r2SCAN+SOC run on HfNi6Sn (P4/mmm) finished: average volume per atom = 12.5 Å^3/atom
HSE06 run on ordered In0.25Ga0.25Al0.5N (R-3m), ε_biax = +2% in the (0001) plane finished: calculated bandgap = 3.04 eV